[r2SCAN meta-GGA] Pb3Re3O11 (lead rhenium oxide) (space group Pn-3): modulus of elasticity in shear = 53 GPa, Young's modulus = 141 GPa